Simulation summary

Crystal, Space group, Case, Method, Remark, Result
ZrO2, P42/nmc, +1% uniaxial strain along [001], rigid-ion Morse (force field), doubtful, energy difference ΔE with respect to the unstrained lattice 2.158 meV atom⁻¹; applied uniaxial stress (σ > 0 for tension) 6.261 GPa
Au2KRbSeS, Amm2, -0.5% equibiaxial strain in (001), PET-MAD-S 1.6 (machine-learned potential), -, energy difference ΔE with respect to the unstrained lattice 0.144 meV atom⁻¹; mean in-plane stress σ∥ (positive = tensile) -0.147 GPa
Zn4MgSe2Te3, R3m, -1% [1-100] uniaxial strain, r2SCAN, -, energy difference ΔE with respect to the unstrained lattice 0.537 meV atom⁻¹; applied uniaxial stress (σ > 0 for tension) -0.635 GPa
half-Heusler SnPtZr, -, +3% [001] uniaxial strain, BEEF-vdW, -, energy difference ΔE with respect to the unstrained lattice 7.748 meV atom⁻¹; applied uniaxial stress (σ > 0 for tension) 3.698 GPa
SnB2TiO6, R-3, -0.8% equibiaxial strain in (11-20), r2SCAN, -, energy difference ΔE with respect to the unstrained lattice 1.040 meV atom⁻¹; mean in-plane stress σ∥ (positive = tensile) -1.890 GPa
BN, F-43m, +2.25% shear strain between [110] and [001], GFN1-xTB (tight binding), -, energy difference ΔE with respect to the unstrained lattice 4.028 meV atom⁻¹; σ_shear 9.751 GPa
Ge2Sn4Se5Te, P3m1, "(11-20) plane strained biaxially by -1.5%, remaining dimensions unchanged", SevenNet-l3i5 (machine-learned potential), -, energy difference ΔE with respect to the unstrained lattice 3.291 meV atom⁻¹; mean in-plane stress σ∥ (positive = tensile) -1.325 GPa
Ga2MgSiN4, I-42m, "(001) plane strained biaxially by +3%, remaining dimensions unchanged", PET-MAD-S 1.6 (machine-learned potential), -, energy difference ΔE with respect to the unstrained lattice 24.38 meV atom⁻¹; mean in-plane stress σ∥ (positive = tensile) 11.18 GPa
BaCa3S4, Cmmm, +4.5% shear strain between [001] and [100], r²SCAN+rVV10, -, energy difference ΔE with respect to the unstrained lattice 8.579 meV atom⁻¹; σ_shear 2.423 GPa
α-GeTe, R3m, -0.8% biaxial strain in the (10-10) plane, LDA, -, energy difference ΔE with respect to the unstrained lattice 1.087 meV atom⁻¹; mean in-plane stress σ∥ (positive = tensile) -0.790 GPa
4H-ZnS, P63mc, +3.6% biaxial strain in the (0001) plane, LDA, -, energy difference ΔE with respect to the unstrained lattice 23.51 meV atom⁻¹; mean in-plane stress σ∥ (positive = tensile) 5.272 GPa
wurtzite zinc oxide, P6_3mc, -2% equibiaxial strain in (10-10), r2SCAN, -, energy difference ΔE with respect to the unstrained lattice 5.471 meV atom⁻¹; mean in-plane stress σ∥ (positive = tensile) -3.663 GPa
SnPb2CaTe4, P4/mmm, -2.4% equibiaxial strain in (001), LDA, -, energy difference ΔE with respect to the unstrained lattice 17.13 meV atom⁻¹; mean in-plane stress σ∥ (positive = tensile) -3.893 GPa
cristobalite-type PNO, I2_12_12_1, +2% equibiaxial strain in (010), PET-MAD-S 1.6 (machine-learned potential), -, energy difference ΔE with respect to the unstrained lattice 6.198 meV atom⁻¹; mean in-plane stress σ∥ (positive = tensile) 3.790 GPa
stannite-type CZTSe, -, -2.4% [110] uniaxial strain, PBEsol, -, energy difference ΔE with respect to the unstrained lattice 2.869 meV atom⁻¹; applied uniaxial stress (σ > 0 for tension) -1.706 GPa
AlIn2N3, P-3m1, -0.8% equibiaxial strain in (0001), SCAN, -, energy difference ΔE with respect to the unstrained lattice 2.893 meV atom⁻¹; mean in-plane stress σ∥ (positive = tensile) -4.350 GPa
In2Ga4NP4As, P1, +0.5% biaxial strain in the (100) plane, PET-OMAD-S+D3(BJ) (machine-learned potential), -, energy difference ΔE with respect to the unstrained lattice 0.443 meV atom⁻¹; mean in-plane stress σ∥ (positive = tensile) 0.701 GPa
InYGe2O7, C2, -2% equibiaxial strain in (001), r2SCAN, -, energy difference ΔE with respect to the unstrained lattice 6.379 meV atom⁻¹; mean in-plane stress σ∥ (positive = tensile) -3.852 GPa
HfO2, Pca21, -3% uniaxial strain along [001], PBEsol, -, energy difference ΔE with respect to the unstrained lattice 10.59 meV atom⁻¹; applied uniaxial stress (σ > 0 for tension) -9.823 GPa
InAlN2, P3m1, "+1.6% uniaxial strain along [1-100], other dimensions held", PBEsol, -, energy difference ΔE with respect to the unstrained lattice 2.633 meV atom⁻¹; applied uniaxial stress (σ > 0 for tension) 4.128 GPa
GaZn2Ag, R3m, shear strain of +1.12% between the [1-100] and [11-20] directions, PET-MAD-S 1.6 (machine-learned potential), -, energy difference ΔE with respect to the unstrained lattice 0.100 meV atom⁻¹; σ_shear 0.177 GPa
CrNb3C4, Pm-3m, +1% equibiaxial strain in (001), PET-OMat-S (machine-learned potential), -, energy difference ΔE with respect to the unstrained lattice 4.195 meV atom⁻¹; mean in-plane stress σ∥ (positive = tensile) 5.965 GPa
NiAs-type barium oxide, P6_3/mmc, -1.2% [1-100] uniaxial strain, r2SCAN, -, energy difference ΔE with respect to the unstrained lattice 0.695 meV atom⁻¹; applied uniaxial stress (σ > 0 for tension) -0.897 GPa
Hg2Zn3Se4Te, R3m, +0.5% biaxial strain in the (0001) plane, Stillinger-Weber (force field), -, energy difference ΔE with respect to the unstrained lattice 0.464 meV atom⁻¹; mean in-plane stress σ∥ (positive = tensile) 0.578 GPa